First-principles data

anisotropic Eliashberg theory in r2SCAN run on tetragonal Sc₂MgGa₂ in P4/mbm finished: anisotropic Eliashberg T_c (r2SCAN, with any spin-orbit correction) = 0.5 K
anisotropic Eliashberg theory in r2SCAN run on tetragonal Ba₂CdGa₇ in P4̄m2 finished: anisotropic Eliashberg T_c (r2SCAN, with any spin-orbit correction) = 0.1 K
anisotropic Eliashberg theory in r2SCAN run on orthorhombic NaZnGe in Imm2 finished: anisotropic Eliashberg T_c (r2SCAN, with any spin-orbit correction) = 5.8 K
anisotropic Eliashberg theory in r2SCAN run on orthorhombic Y₄ZnS₂ in Cmcm finished: anisotropic Eliashberg T_c (r2SCAN, with any spin-orbit correction) = 1.4 K